tetragonal Fe2Pd4CuAg (space group P4/mmm, tetragonal), 1 + 1 superlattice
functional: MACE-MPA-0 (machine-learned potential)
volume: 14.6 Å³/atom

tetragonal Sc2Rh4Ni2BC (space group P4/mmm, tetragonal), 2 + 2 superlattice
functional: OFR2
remark: doubtful: it includes the strain energy of another functional's geometry
formation energy: -0.57 eV/atom

CsRbCaMgSb2 (space group Pmm2), 1 + 1 superlattice
functional: TASK
electron effective mass: 0.31 m_e

TlAgSe (space group P4/nmm)
functional: GGA-PBEsol
remark: doubtful: the gap is so narrow that the bands may be crossed or inverted
calculated band gap: 0.09 eV

VCrGaC (space group P-3m1)
functional: PET-OMat-S (machine-learned potential)
shear modulus (Hill average): 114.0 GPa
Young's modulus (Hill average): 277.3 GPa
elastic constant C11: 293.2 GPa
elastic constant C12: 76.85 GPa
elastic constant C13: 108.0 GPa
elastic constant C33: 295.1 GPa

tetragonal AgGaSe2 (silver gallium selenide) (space group P-4m2, tetragonal)
functional: optPBE-vdW
elastic constant C44: 18.98 GPa
Poisson's ratio (Hill average): 0.358
longitudinal speed of sound in a polycrystal: 3.607 km/s
transverse speed of sound in a polycrystal: 1.695 km/s
elastic Debye temperature: 191.5 K
expt.: AgGaSe2 (chalcopyrite, I-42d): Debye temperature 156 K

monoclinic CoPdPt6Ge4 (space group Pm, monoclinic)
functional: MS-PBEl
remark: doubtful: it includes the strain energy of another functional's geometry
formation energy: -0.36 eV/atom

monoclinic Sr2CaMgCd2Sb2As2 (space group Cm, monoclinic)
functional: HSE
density: 5.099 g/cm³
mean distance to the nearest neighbour: 2.917 Å
lattice constant a: 17.96 Å
lattice constant b: 4.452 Å
lattice constant c: 6.987 Å
β of the conventional cell: 90.47 °

orthorhombic NbIrCo2 (space group Ama2, orthorhombic)
functional: r²SCAN
density: 12.65 g/cm³
mean distance to the nearest neighbour: 2.550 Å
lattice constant a: 4.312 Å
lattice constant b: 9.279 Å
lattice constant c: 5.288 Å
mean distance from Nb to its 12 nearest neighbours: 2.672 Å

monoclinic FePtCo2Mn8 (space group Pm, monoclinic)
functional: HSE
magnetic moment: 2.72 μB/atom

monoclinic ordered Hf3Sn0.5Ge0.5N (space group C2/m, monoclinic), 2 + 2 superlattice
functional: PET-OMat-S (machine-learned potential)
bulk modulus: 151 GPa

orthorhombic ZrSe (space group Cmcm, orthorhombic)
functional: GGA-PBEsol
formation energy: -1.43 eV/atom